First-principles data

With r²SCAN+rVV10, we obtain for MeOH adsorbed on Si(111), with one OH on each top Si atom (coverage 0.87 per nm², intact) (remark: an idealized termination) a H-bond distance (shortest), adsorbate O-H donor, H···O acceptor of 1.68 Å, a largest change in d(O–H) from the free to the adsorbed molecule of 0.028 Å, a largest change in d(C–O) from the free to the adsorbed molecule of 0.009 Å and a largest change in d(C–H) from the free to the adsorbed molecule of -0.007 Å.